Simulation summary

zinc-blende-type Al0.75Sc0.25N alloyed with Ca and Hf at cation fractions of 8.33% and 8.33%, respectively, zero stress, one Al28Sc12Hf4Ca4N48 special quasirandom structure (SQS) / LDA (remark: not checked against measurements) / lattice constant a 4.568 Å
planar-constrained hexagonal h-AlN with 8.33% of the cations replaced by Ca and 8.33% by Zr, +1% biaxial strain relative to the wurtzite phase's (0001) plane, one Al40Ca4Zr4N48 SQS cell / r2SCAN (remark: not checked against measurements) / lattice constant a 3.243 Å / lattice constant c 4.519 Å
layered hexagonal (held flat) AlN with In on 12.5% of the cation sites and La on 12.5% of the cation sites, stress-free, one quasi-random Al36In6La6N48 cell / r2SCAN+rVV10 (remark: not checked against measurements) / lattice constant a 3.440 Å / lattice constant c 4.588 Å
rock salt AlN with P on 4.17% of the anion sites, no applied stress or strain, modeled with an Al48P2N46 cell / r2SCAN (remark: not checked against measurements) / lattice constant a 4.093 Å
Sr/Ge co-doped rocksalt GaN with 4.17% Sr and 4.17% Ge on the cation sites, zero stress, one Ga44Sr2Ge2N48 special quasirandom structure (SQS) / PBEsol (remark: not checked against measurements) / lattice constant a 4.272 Å
Zn/Sn co-doped rocksalt GaN with 4.17% Zn and 4.17% Sn on the cation sites, zero stress, one Ga44Zn2Sn2N48 special quasirandom structure (SQS) / LDA (remark: not checked against measurements) / lattice constant a 4.205 Å
RuSi in Pm-3m, No. 221, at a constant hydrostatic pressure of 4 GPa / r2SCAN / lattice constant a 2.900 Å; vs experimental value: RuSi (α, CsCl type, Pm-3m) at ambient pressure: a = 2.9 Å
rock salt AlN with Zn on 4.17% of the cation sites and Sn on 4.17% of the cation sites, stress-free, one quasi-random Al44Zn2Sn2N48 cell / r2SCAN (remark: not checked against measurements) / lattice constant a 4.081 Å
SrHfO3 perovskite (2 Er_Hf + 1 O vacancy per 8 f.u.), lowest-energy ordering sampled, stress-free Pm structure, pseudocubic axes labeled so that a ≤ b ≤ c / PBEsol (remark: not checked against measurements) / lattice constant a 4.080 Å / lattice constant b 4.108 Å / lattice constant c 4.116 Å / volume per formula unit 68.99 Å³ / mean bond angle at the anions that join octahedra 154.7 degrees / largest deviation of a cell angle from 90° 0.6 degrees
perovskite CaTiO3 with 4 Ba for Ca and 4 Zr for Ti in 8 formula units, one quasi-random cell, stress-free, space group P1, pseudocubic axes a ≤ b ≤ c / r2SCAN+rVV10 (remark: not checked against measurements) / lattice constant a 3.981 Å / lattice constant b 4.014 Å / lattice constant c 4.083 Å / volume per formula unit 65.25 Å³
polar Pca2₁ ZrO2 with cation-site fractions of 6.25% Sr and 12.5% Ta, zero stress, one Zr26Ta4Sr2O64 special quasirandom structure (SQS) / HSE06 (remark: not checked against measurements) / lattice constant a 5.290 Å / lattice constant b 5.067 Å / lattice constant c 5.120 Å
planar-constrained hexagonal h-AlN with 16.7% of the cations replaced by In and 16.7% by La, zero stress, one Al32In8La8N48 special quasirandom structure (SQS) / r2SCAN (remark: not checked against measurements) / lattice constant a 3.490 Å / lattice constant c 4.810 Å
planar-constrained hexagonal h-AlN with 8.33% of the cations replaced by In and 8.33% by Gd, zero stress, one Al40In4Gd4N48 special quasirandom structure (SQS) / r2SCAN (remark: not checked against measurements) / lattice constant a 3.387 Å / lattice constant c 4.372 Å
zinc-blende-type ZnO alloyed with Na and Al at cation fractions of 8.33% and 8.33%, respectively, zero stress, one Zn40Na4Al4O48 special quasirandom structure (SQS) / PBEsol (remark: not checked against measurements) / lattice constant a 4.559 Å
planar-constrained hexagonal h-AlN with 16.7% of the cations replaced by Ca and 16.7% by Si, 0% biaxial strain relative to the wurtzite phase's (0001) plane, one Al32Ca8Si8N48 SQS cell / LDA (remark: not checked against measurements) / lattice constant a 3.162 Å / lattice constant c 4.569 Å
zinc-blende-type GaN alloyed with Zn and Mo at cation fractions of 37.5% and 12.5%, respectively, zero stress, one Ga24Zn18Mo6N48 special quasirandom structure (SQS) / r2SCAN (remark: not checked against measurements) / lattice constant a 4.572 Å
wurtzite ZnO with Zr on 2.08% of the cation sites and compensating vacancies on 2.08% of the cation sites, stress-free, one quasi-random Zn46ZrO48 cell / PBEsol (remark: not checked against measurements) / lattice constant a 3.248 Å / lattice constant c 5.154 Å
perovskite CaTiO3 with 1 Zn for Ti and 2 La for Ca in 8 formula units, lowest arrangement found, stress-free, space group P1, pseudocubic axes a ≤ b ≤ c / LDA (remark: not checked against measurements) / lattice constant a 3.796 Å / lattice constant b 3.811 Å / lattice constant c 3.811 Å / volume per formula unit 55.13 Å³
planar-constrained hexagonal h-AlN with 4.17% of the cations replaced by In and 4.17% by Y, zero stress, one Al44In2Y2N48 special quasirandom structure (SQS) / r2SCAN (remark: not checked against measurements) / lattice constant a 3.340 Å / lattice constant c 4.240 Å
layered hexagonal (held flat) GaN with In on 8.33% of the cation sites, clamped to the wurtzite phase's (0001) plane at +2% biaxial strain, one quasi-random Ga44In4N48 cell / r2SCAN (remark: not checked against measurements) / lattice constant a 3.279 Å / lattice constant c 4.951 Å
wurtzite-structure ZnO containing 25 at.% sodium and 25 at.% boron relative to total cations, zero stress, one Zn24Na12B12O48 special quasirandom structure (SQS) / r2SCAN+rVV10 (remark: not checked against measurements) / lattice constant a 3.176 Å / lattice constant c 5.121 Å
zinc blende ZnO with Na on 25% of the cation sites and Sc on 25% of the cation sites, stress-free, one quasi-random Zn24Na12Sc12O48 cell / PBEsol (remark: not checked against measurements) / lattice constant a 4.722 Å
wurtzite ZnO alloyed with Cd at 8.33% of the cation sites, (0001) film, εxx = εyy = +3%, single SQS cell (Zn44Cd4O48) / r2SCAN+rVV10 (remark: not checked against measurements) / lattice constant a 3.354 Å / lattice constant c 5.044 Å
Al-doped rocksalt ZnO with Al on 4.17% of cation sites and charge-compensating cation vacancies on 2.08%, zero stress, one Zn45Al2O48 special quasirandom structure (SQS) / LDA / lattice constant a 4.202 Å